At the PW6B95-D3(BJ)//ωB97X-D3(BJ) level, the gas-phase complex formed by Si(OCH3)3(CH2CH2CH3) and SiH3NHSiH3 before they react to give Si(OCH3)2(N(SiH3)2)(CH2CH2CH3) with loss of CH3OH (singlet; second reactant: a molecular model of an imide bridge; surface modeled: silicon nitride) (remark: not checked against measurements) shows a relative enthalpy at 298 K (vs. separated reactants) of -30.0 kJ/mol.

According to ωB97M-V//ωB97X-D3(BJ), the pre-reaction complex for the gas-phase reaction Mo(CO)5 + HOSiH2OSiH2OH → MoH(OSiH2OSiH2OH)(CO)5 (singlet; second reactant: a molecular model of a pair of neighbouring silanols; surface modeled: silica) (remark: not checked against measurements) has a relative enthalpy at 298 K (vs. separated reactants) of -91.5 kJ/mol.

At the r2SCAN-D4//ωB97X-D3(BJ) level, the reactant complex of the gas-phase abstraction Rh(acac)(cod) + H → Rh(cyclo[CH2CH2CHCHCH2CHCHCH])(acac) + H2 (doublet; acac: acetylacetonate, cod: 1,5-cyclooctadiene) (remark: not checked against measurements) shows a relative enthalpy at 298 K (vs. separated reactants) of -96.9 kJ/mol.

At the r2SCAN-D4//ωB97X-D3(BJ) level, an intermediate in the gas-phase ligand metathesis TiF4 + AlH(CH3)2 → TiHF3 + Al(CH3)2F (S = 0, new bonds formed and old bonds not yet broken) (remark: not checked against measurements) shows a relative enthalpy at 298 K (vs. separated reactants) of -101.9 kJ/mol.

According to PBE0-D3(BJ)//ωB97X-D3(BJ), the reactant complex for gas-phase oxidative addition of NH3 to MoI4 to give MoH(NH2)I4 (multiplicity = 3) (remark: not checked against measurements) has a relative enthalpy at 298 K (vs. separated reactants) of -93.9 kJ/mol.

At the PW6B95-D3(BJ)//ωB97X-D3(BJ) level, the reactant complex of the gas-phase reaction Al(CH3CH(CH3)O)(CH3)2 + Si(OH)(OSiH3)3 → Al(CH3CH(CH3)O)(CH3)(OH) + Si(CH3)(OSiH3)3 (singlet; second reactant: a molecular model of a lone silanol; surface modeled: silica) (remark: not checked against measurements) shows a relative enthalpy at 298 K (vs. separated reactants) of -99.8 kJ/mol.

According to r2SCAN-D4//ωB97X-D3(BJ), the reactant complex of the gas-phase abstraction Ru(EtCp)(dmpd) + CH3 → Ru(cyclo[C(CHCH3)CHCHCHCH])(dmpd) + CH4 (doublet; dmpd: 2,4-dimethylpentadienyl) (remark: not checked against measurements) has a relative enthalpy at 298 K (vs. separated reactants) of -0.9 kJ/mol.

At the PW6B95-D3(BJ)//ωB97X-D3(BJ) level, the product complex for the gas-phase ligand-exchange reaction CuCl + SiH2I2 → CuI + SiH2ClI (singlet state) (remark: not checked against measurements) shows a relative enthalpy at 298 K (vs. separated reactants) of -145.5 kJ/mol.

At the ωB97M-V//ωB97X-D3(BJ) level, the reactant complex of the gas-phase abstraction Pt(MeCp)(CH3)3 + OH → Pt(cyclo[C(CH2)CHCHCHCH])(CH3)3 + H2O (doublet) (remark: not checked against measurements) shows a relative enthalpy at 298 K (vs. separated reactants) of -17.2 kJ/mol.

According to PBE0-D3(BJ)//ωB97X-D3(BJ) (ωB97X-V for some structures), the product complex for the gas-phase ligand-exchange reaction WOF4 + AlH3 → WH(O)F3 + AlH2F (singlet state) (remark: not checked against measurements) has a relative enthalpy at 298 K (vs. separated reactants) of -154.4 kJ/mol.

At the PBE0-D3(BJ)//ωB97X-D3(BJ) level, the product complex for the gas-phase ligand-exchange reaction MoF6 + Al(CH3)3 → Mo(CH3)F5 + Al(CH3)2F (singlet state) (remark: not checked against measurements) shows a relative enthalpy at 298 K (vs. separated reactants) of -176.7 kJ/mol.

According to PBE0-D3(BJ)//ωB97X-D3(BJ), the reactant complex of the gas-phase abstraction Ru(CH2CHCHCH2)(PhEt) + OH → Ru(cyclo[C(CH2CH2)CHCHCHCHCH])(CH2CHCHCH2) + H2O (doublet; PhEt: ethylbenzene) (remark: not checked against measurements) has a relative enthalpy at 298 K (vs. separated reactants) of -130.1 kJ/mol.

According to PBE0-D3(BJ)//ωB97X-D3(BJ), the product complex of the gas-phase reaction Mo(N(CH3)2)4 + HOSiH2OSiH2OH → Mo(OSiH2OSiH2OH)(N(CH3)2)3 + HN(CH3)2 (singlet; second reactant: a molecular model of a pair of neighbouring silanols; surface modeled: silica) (remark: not checked against measurements) has a relative enthalpy at 298 K (vs. separated reactants) of -88.9 kJ/mol.

According to PBE0-D3(BJ)//ωB97X-D3(BJ), the product complex for the gas-phase ligand-exchange reaction ZnCl2 + Al(CH3)3 → Zn(CH3)Cl + Al(CH3)2Cl (singlet state) (remark: not checked against measurements) has a relative enthalpy at 298 K (vs. separated reactants) of -155.6 kJ/mol.

According to r2SCAN-D4//ωB97X-D3(BJ), the reactant adduct of the vapor-phase abstraction step Zn(C2H5)2 + Cl → Zn(C2H4)(C2H5) + HCl (in the doublet electronic state) (remark: not checked against measurements) has a relative enthalpy at 298 K (vs. separated reactants) of -232.3 kJ/mol.

According to PW6B95-D3(BJ)//ωB97X-D3(BJ), the reactant complex of the gas-phase reaction Mo(cyclo[CH2CHCHCHCHCHCH])(CO)2 + Si(OH)2(OSiH3)2 → MoH(cyclo[CH2CHCHCHCHCHCH])(OSi(OH)(OSiH3)2)(CO)2 (singlet; second reactant: a molecular model of a geminal silanol; surface modeled: silica) (remark: not checked against measurements) has a relative enthalpy at 298 K (vs. separated reactants) of -118.3 kJ/mol.

At the ωB97M-V//ωB97X-D3(BJ) level, the reactant complex of the gas-phase abstraction Ir(acac)(cod) + OH → Ir(cyclo[CH2CH2CHCHCH2CHCHCH])(acac) + H2O (doublet; acac: acetylacetonate, cod: 1,5-cyclooctadiene) (remark: not checked against measurements) shows a relative enthalpy at 298 K (vs. separated reactants) of -140.8 kJ/mol.

At the ωB97M-V//ωB97X-D3(BJ) level, an intermediate in the gas-phase ligand metathesis InCl3 + AlH3 → InHCl2 + AlH2Cl (S = 0, new bonds formed and old bonds not yet broken) (remark: not checked against measurements) shows a relative enthalpy at 298 K (vs. separated reactants) of -135.8 kJ/mol.

According to PBE0-D3(BJ)//ωB97X-D3(BJ), the product-side complex on the gas-phase silylation pathway from MoO2F2 + SiHCl3 to MoO2(SiCl3)F + HF (singlet state) (remark: not checked against measurements) has a relative enthalpy at 298 K (vs. separated reactants) of 76.3 kJ/mol.

At the PW6B95-D3(BJ)//ωB97X-D3(BJ) level, the product complex of the gas-phase reaction Hf(N(CH3)2)3Cp + HOSiH2OSiH2OH → Hf(OSiH2OSiH2OH)(N(CH3)2)3 + CpH (singlet; second reactant: a molecular model of a pair of neighbouring silanols; surface modeled: silica) (remark: not checked against measurements) shows a relative enthalpy at 298 K (vs. separated reactants) of -71.6 kJ/mol.

At the r2SCAN-D4//ωB97X-D3(BJ) level, the complex between the products CH3CHOH and Si(OH)(OSiH3)3 of the gas-phase reaction of CH3CH2OH with Si(O)(OSiH3)3 (doublet; second reactant: a molecular model of a non-bridging oxygen, which is an Si-O radical; surface modeled: silica) (remark: not checked against measurements) shows a relative enthalpy at 298 K (vs. separated reactants) of -154.2 kJ/mol.

According to PBE0-D3(BJ)//ωB97X-D3(BJ), an intermediate in the gas-phase addition of BCl3 to MoOF4 to form Mo(BCl2O)ClF4 (S = 0, new bonds formed and old bonds not yet broken) (remark: not checked against measurements) has a relative enthalpy at 298 K (vs. separated reactants) of 34.1 kJ/mol.

According to r2SCAN-D4//ωB97X-D3(BJ), the reactant complex of the gas-phase oxidative addition RhCl(CO)2 + SiH2Cl2 → RhH(SiHCl2)Cl(CO)2 (singlet) (remark: not checked against measurements) has a relative enthalpy at 298 K (vs. separated reactants) of -70.7 kJ/mol.

According to r2SCAN-D4//ωB97X-D3(BJ), the reactant complex of the gas-phase protolysis MoF6 + N2H4 → Mo(NH2NH)F5 + HF (singlet) (remark: not checked against measurements) has a relative enthalpy at 298 K (vs. separated reactants) of -87.9 kJ/mol.